First-principles data

According to r2SCAN (VASP), Hf_Si at a single Shockley stacking fault (1SSF) of type (3,1) on (0001) in SiC (P6_3mc, #186) (polytype: 4H, Zhdanov order: towards the Si face, charge: 0, reference: same defect at the cubic site in bulk) (remark: not checked against measurements) has an E_site (cubic stacking, 0.9 Å from the fault midplane toward the anion face) of 0.212 eV, an E_seg (hexagonal stacking, 1.6 Å from the fault midplane toward the cation face) of 0.202 eV, an E_site (cubic stacking, 3.5 Å from the fault midplane toward the anion face) of 0.009 eV, an E_seg (hexagonal stacking, 4.1 Å from the fault midplane toward the cation face) of -0.006 eV and an E_seg (hexagonal stacking, 14.2 Å from the fault midplane toward the cation face) of 0.231 eV.